Calculated properties

Crystal  Symmetry  Case  Method  Remark  Work function [eV]
SrAgCu  -  film, in (11-20) orientation,, about 11 Å thick, with Au for the outermost Ag  BLYP  -  2.41
NiGeP3(010)  Cc  21.1 Å film  r²SCAN+rVV10  -  4.60
La4Ga2Al(10-11)  R-3m  4.4 Å film  HSE06  -  2.33
ZrMnPt2(100)  I4/mmm  10.0 Å film  HSE06  -  4.12
Mg4ScRh5  P4/mmm  (110) surface, 8.8 Å film  LDA  -  4.08
TaCo5(100)  Cmmm  3.6 Å film  PBEsol  -  4.52
TiTaW(11-20)  P3m1  4.5 Å film  r2SCAN  -  4.55
RuRh5Al6(001)  Immm  12.6 Å film  optB88-vdW  -  4.72
Mg3Ir2Ag  P4/mmm  (110) surface, 9.0 Å film  PBEsol  -  4.10
Hf2CrIn  P4/mmm  (110) surface, 9.2 Å film  PBEsol  doubtful: the cells may be in different spin or electronic states, so their differences needn't come from the stated change  4.47
kotulskite (PdTe)  P63/mmc  (11-20) surface, 10.4 Å film  r2SCAN  -  4.72
LaPd6Te2  I4mm  (100) surface, 8.2 Å film  r2SCAN  -  4.18
TiPtAu(110)  I4mm  9.4 Å film  HISS+SOC  -  4.93
ordered In0.5Ga0.5P0.25Sb0.75(11-20)  R-3m  9.9 Å film  HSE06  -  4.41
ordered ScTe0.5Se0.5(11-20)  P-6m2  5.8 Å film  HSE06  -  3.12
IrBiP(001)  P2_1/c  8.8 Å film  r2SCAN  -  4.59